Simulation summary

EuY2Cu2Al7 in R-3m | r2SCAN meta-GGA | nearest-neighbour bond length d(Cu–Al): 2.54 Å | closest Al–Al contact distance: 2.71 Å | nearest-neighbour bond length d(Eu–Cu): 3.19 Å | nearest-neighbour bond length d(Y–Al): 3.20 Å
Sc₅Mg₂Pt₂In in #127 | r2SCAN meta-GGA | Sc 3d electron count per atom (filled states): 1.9 | centre of gravity of the occupied Sc 3d states with respect to the Fermi energy: -1.85 eV | Pt 5d electron count per atom (filled states): 9.0 | centre of gravity of the occupied Pt 5d states with respect to the Fermi energy: -4.06 eV | In 5s electron count per atom (filled states): 1.3 | centre of gravity of the occupied In 5s states with respect to the Fermi energy: -5.81 eV